DFT results

ordered Ge0.25Si0.75O2 (P3221), (10-10) surface plane by r2SCAN => surface formation energy 1.23 J/m^2
LaO6Tl3 (Ia-3), (111) surface plane by r2SCAN => surface formation energy 0.57 J/m^2
SSc3 (Cmcm), (021) surface plane by r2SCAN+rVV10 => surface formation energy 1.30 J/m^2
Y15CrO16(O2)8 (Cm), (20-1) surface by r2SCAN => surface formation energy 1.02 J/m^2
MoO6Y3 (R-3), (21-31) surface plane by r2SCAN => surface formation energy 1.41 J/m^2
MgHgS2 (I-42d), (100) surface by r2SCAN+rVV10 (remark: perhaps lowered by a distortion) => surface formation energy 0.62 J/m^2
MnRu3Ti4 (P4/mmm), (104) surface plane by r2SCAN => surface formation energy 2.53 J/m^2
In4Sb3Se (I-42m), (114) surface plane by r2SCAN+rVV10 => surface formation energy 0.49 J/m^2